Q: What does PBEsol+DMFT give for tetragonal Co4Al3Ge [P4/mmm] ((001) biaxial strain, ε = -1%)?
A: The largest persistent d-electron local moment in the paramagnet is 0.292 μB, the largest unscreened (instantaneous) d-shell local moment is 1.343 μB and the QP mass enhancement is 1.542.

Q: What does PBEsol+DMFT give for orthorhombic Cu2Ni [Cmcm] (same cell size and shape as Cu2Al)?
A: The largest persistent d-electron local moment in the paramagnet is 0.272 μB, the largest unscreened (instantaneous) d-shell local moment is 0.995 μB and the QP mass enhancement is 1.835.

Task: estimate the PBEsol+DMFT result for FeB-type MnB [Pnma] ((100) biaxial strain, ε = +1%).
Answer: largest persistent d-electron local moment in the paramagnet 1.291 μB, largest unscreened (instantaneous) d-shell local moment 2.261 μB and QP mass enhancement 3.132

Q: What does PBEsol+DMFT give for cubic TiNiCuAl [F-43m] (pressure: 8 GPa)?
A: The largest persistent d-electron local moment in the paramagnet is 0.111 μB, the largest unscreened (instantaneous) d-shell local moment is 1.631 μB and the QP mass enhancement is 1.179.